HSE run on C (space group Fd-3m), interstitial Zn, charge +2 (remark: from a small supercell, whose images affect the defect strongly) finished: isotropic on-site force constant of Zn = 45.7 eV/Å²